Computed values

Task: estimate the r²SCAN+U result for Fe2Mo3O12 (iron molybdenum oxide) [Pbcn, No. 60].
Answer: D_calc 3.49 g/cc and energy above the lowest-energy combination of other phases -12 meV per atom

Task: estimate the DFT (r2SCAN) result for zircon-type LaVO4.
Answer: D_calc 4.63 g/cc, energy above the lowest-energy combination of other phases -172 meV per atom and cohesive energy of the solid 6.60 eV per atom

Task: estimate the DFT (r2SCAN) result for Zr4FePt [I422].
Answer: D_calc 8.59 g/cc, energy above the lowest-energy combination of other phases 60 meV per atom, cohesive energy of the solid 5.93 eV per atom and DOS(E_F) 0.99 per eV per atom

Task: estimate the DFT (r2SCAN) result for TlBiTe2 (thallium bismuth telluride) [R-3m, No. 166].
Answer: D_calc 7.78 g/cc, energy above the lowest-energy combination of other phases -40 meV per atom and cohesive energy of the solid 2.58 eV per atom
Measurements on it find a density of 8.06 g/cm³ (rhombohedral, experimental density).

Q: What does DFT (r2SCAN) give for Ba3SrAg4 [Pm]?
A: The D_calc is 5.50 g/cc, the energy above the lowest-energy combination of other phases is 4 meV per atom and the DOS(E_F) is 0.66 per eV per atom.

Task: estimate the DFT (r2SCAN) result for Pd4B (palladium boride) [C2/c, No. 15].
Answer: D_calc 10.66 g/cc, energy above the lowest-energy combination of other phases -4 meV per atom, cohesive energy of the solid 4.76 eV per atom and DOS(E_F) 0.28 per eV per atom

Task: estimate the DFT (r2SCAN) result for Pt2TiSi (platinum titanium silicide) [Pnma, No. 62].
Answer: D_calc 12.73 g/cc, energy above the lowest-energy combination of other phases 79 meV per atom, cohesive energy of the solid 6.08 eV per atom and DOS(E_F) 0.35 per eV per atom

Task: estimate the DFT (r2SCAN) result for Ti5TaC6 (titanium tantalum carbide) [C2/m, No. 12].
Answer: D_calc 6.61 g/cc, energy above the lowest-energy combination of other phases -3 meV per atom, cohesive energy of the solid 7.40 eV per atom and DOS(E_F) 0.18 per eV per atom

Task: estimate the DFT (PBEsol) result for intermetallic PdSn3 [Cmce, No. 64].
Answer: D_calc 8.57 g/cc, energy above the lowest-energy combination of other phases 0 meV per atom and DOS(E_F) 0.41 per eV per atom

Q: What does DFT (r2SCAN) give for BaMg5Ag2 [Immm]?
A: The D_calc is 3.85 g/cc, the energy above the lowest-energy combination of other phases is 25 meV per atom, the cohesive energy of the solid is 2.19 eV per atom and the DOS(E_F) is 0.62 per eV per atom.

Q: What does r²SCAN+U give for Sn3WO6 (tin tungsten oxide) [C2/c, No. 15]?
A: The D_calc is 6.24 g/cc and the energy above the lowest-energy combination of other phases is 26 meV per atom.

Task: estimate the DFT (r2SCAN) result for Mn2ScO4 [Imma].
Answer: D_calc 4.47 g/cc, energy above the lowest-energy combination of other phases 40 meV per atom and cohesive energy of the solid 5.76 eV per atom